* Al8SbAs7 (F-43m), Se on Sb's site, an ordered alloy: DD-RSH-CAM closest selenium–aluminum distance, charge state +1 2.53 Å, displacement of Se from the lattice site in charge state +1 0.01 Å